DFT (r2SCAN) run on CaTiPt₂Al [I4̄m2, no. 119] finished: imaginary part of the interband dielectric function at 3 eV = 12, imaginary part of the interband dielectric function at 5 eV = 8.2
DFT (r2SCAN) run on ordered Sr₀.₅Ca₀.₅Au₂ [Immm, no. 71] finished: imaginary part of the interband dielectric function at 3 eV = 7.4, imaginary part of the interband dielectric function at 5 eV = 4.7
DFT (r2SCAN) run on TiMo3B4 [Amm2] finished: imaginary part of the interband dielectric function at 3 eV = 15, imaginary part of the interband dielectric function at 5 eV = 14
DFT (r2SCAN) run on La₂In₃Sn₃ [Pmmm, no. 47] finished: imaginary part of the interband dielectric function at 3 eV = 10, imaginary part of the interband dielectric function at 5 eV = 7.4
DFT (r2SCAN) run on CaMgAuIn [Cmc21] finished: imaginary part of the interband dielectric function at 0.5 eV = 44, imaginary part of the interband dielectric function at 0.75 eV = 42, imaginary part of the interband dielectric function at 1 eV = 35, imaginary part of the interband dielectric function at 1.25 eV = 26, imaginary part of the interband dielectric function at 1.5 eV = 18, imaginary part of the interband dielectric function at 2 eV = 18
DFT (r2SCAN) run on SrPdSi [P2₁3, no. 198] finished: imaginary part of the interband dielectric function at 0.5 eV = 26, imaginary part of the interband dielectric function at 0.75 eV = 37, imaginary part of the interband dielectric function at 1 eV = 32, imaginary part of the interband dielectric function at 1.25 eV = 23, imaginary part of the interband dielectric function at 1.5 eV = 16, imaginary part of the interband dielectric function at 2 eV = 18
DFT (r2SCAN) run on ScIr₅ [Cmmm, no. 65] finished: imaginary part of the interband dielectric function at 0.5 eV = 96, imaginary part of the interband dielectric function at 0.75 eV = 65, imaginary part of the interband dielectric function at 1 eV = 55, imaginary part of the interband dielectric function at 1.25 eV = 47, imaginary part of the interband dielectric function at 1.5 eV = 42, imaginary part of the interband dielectric function at 2 eV = 40
DFT (r2SCAN) run on YRhZn [P-62m] finished: imaginary part of the interband dielectric function at 0.5 eV = 72, imaginary part of the interband dielectric function at 0.75 eV = 39, imaginary part of the interband dielectric function at 1 eV = 47, imaginary part of the interband dielectric function at 1.25 eV = 39, imaginary part of the interband dielectric function at 1.5 eV = 26, imaginary part of the interband dielectric function at 2 eV = 19
DFT (r2SCAN) run on Zn₂In₂Ga [P4/mbm, no. 127] finished: imaginary part of the interband dielectric function at 0.5 eV = 194, imaginary part of the interband dielectric function at 0.75 eV = 125, imaginary part of the interband dielectric function at 1 eV = 85, imaginary part of the interband dielectric function at 1.25 eV = 55, imaginary part of the interband dielectric function at 1.5 eV = 33, imaginary part of the interband dielectric function at 2 eV = 15
DFT (r2SCAN) run on Pd4Sn3Si [Pm] finished: imaginary part of the interband dielectric function at 3 eV = 14, imaginary part of the interband dielectric function at 5 eV = 7.7
DFT (r2SCAN) run on In₂RhS₄ [Imma, no. 74] finished: imaginary part of the interband dielectric function at 3 eV = 6.1, imaginary part of the interband dielectric function at 5 eV = 8.4
r²SCAN+rVV10 run on 1T-CoSe₂ finished: imaginary part of the interband dielectric function at 3 eV = 11, imaginary part of the interband dielectric function at 5 eV = 6.0
DFT (r2SCAN) run on MoPd₂Si₃ [Pmc2₁, no. 26] finished: imaginary part of the interband dielectric function at 3 eV = 16, imaginary part of the interband dielectric function at 5 eV = 14
DFT (r2SCAN) run on ordered IrGa₀.₅Al₀.₅ [P4/mmm, no. 123] finished: imaginary part of the interband dielectric function at 3 eV = 14, imaginary part of the interband dielectric function at 5 eV = 7.6
DFT (r2SCAN) run on Co₂Ge [P4/nmm, no. 129] finished: imaginary part of the interband dielectric function at 3 eV = 11, imaginary part of the interband dielectric function at 5 eV = 9.2
DFT (r2SCAN) run on Pt2AgSn [P4/mmm] finished: imaginary part of the interband dielectric function at 3 eV = 14, imaginary part of the interband dielectric function at 5 eV = 7.7
DFT (r2SCAN) run on TmCuAl [P6̄2m, no. 189] finished: imaginary part of the interband dielectric function at 3 eV = 13, imaginary part of the interband dielectric function at 5 eV = 6.7
DFT (r2SCAN) run on V₃Cr₂Fe [P4/mmm, no. 123] finished: imaginary part of the interband dielectric function at 0.5 eV = 40, imaginary part of the interband dielectric function at 0.75 eV = 37, imaginary part of the interband dielectric function at 1 eV = 35, imaginary part of the interband dielectric function at 1.25 eV = 29, imaginary part of the interband dielectric function at 1.5 eV = 26, imaginary part of the interband dielectric function at 2 eV = 25
DFT (r2SCAN) run on CaHf2Pd3 [P4/mmm] finished: imaginary part of the interband dielectric function at 0.5 eV = 52, imaginary part of the interband dielectric function at 0.75 eV = 33, imaginary part of the interband dielectric function at 1 eV = 29, imaginary part of the interband dielectric function at 1.25 eV = 16, imaginary part of the interband dielectric function at 1.5 eV = 10, imaginary part of the interband dielectric function at 2 eV = 10
DFT (r2SCAN) run on AlZr₄Se₈ [F4̄3m, no. 216] finished: imaginary part of the interband dielectric function at 0.5 eV = 23, imaginary part of the interband dielectric function at 0.75 eV = 8.9, imaginary part of the interband dielectric function at 1 eV = 6.4, imaginary part of the interband dielectric function at 1.25 eV = 4.0, imaginary part of the interband dielectric function at 1.5 eV = 1.8, imaginary part of the interband dielectric function at 2 eV = 2.1
DFT (r2SCAN) run on Zr₄RhZn [I422, no. 97] finished: imaginary part of the interband dielectric function at 0.5 eV = 149, imaginary part of the interband dielectric function at 0.75 eV = 87, imaginary part of the interband dielectric function at 1 eV = 53, imaginary part of the interband dielectric function at 1.25 eV = 37, imaginary part of the interband dielectric function at 1.5 eV = 30, imaginary part of the interband dielectric function at 2 eV = 19
DFT (r2SCAN) run on YScRuIn [P4mm] finished: imaginary part of the interband dielectric function at 0.5 eV = 37, imaginary part of the interband dielectric function at 0.75 eV = 14, imaginary part of the interband dielectric function at 1 eV = 21, imaginary part of the interband dielectric function at 1.25 eV = 31, imaginary part of the interband dielectric function at 1.5 eV = 28, imaginary part of the interband dielectric function at 2 eV = 19
DFT (r2SCAN) run on ScMn₂B₂ [I4/mmm, no. 139] finished: imaginary part of the interband dielectric function at 0.5 eV = 48, imaginary part of the interband dielectric function at 0.75 eV = 28, imaginary part of the interband dielectric function at 1 eV = 21, imaginary part of the interband dielectric function at 1.25 eV = 19, imaginary part of the interband dielectric function at 1.5 eV = 17, imaginary part of the interband dielectric function at 2 eV = 29
DFT (r2SCAN) run on FePt6Zn [P4/mmm] finished: imaginary part of the interband dielectric function at 3 eV = 16, imaginary part of the interband dielectric function at 5 eV = 5.1